## ThTe$_3$ in P2$_1$/m
optB88-vdW results
magnetization M: 0.00 Bohr magnetons per atom

## GaSeBr in Pnma
HSE06+D3 results
magnetization M: 0.00 Bohr magnetons per atom

## Cs2PdI4 in P4/mmm
r2SCAN+rVV10 results
magnetization M: 0.00 Bohr magnetons per atom

## LaPd6In8Pb2 in I4/mmm
DFT-r2SCAN results
magnetization M: 0.00 Bohr magnetons per atom